Computed values

[r2SCAN] orthorhombic PVZr (Pnma, #62): rigidity modulus = 115 GPa, tensile modulus = 286 GPa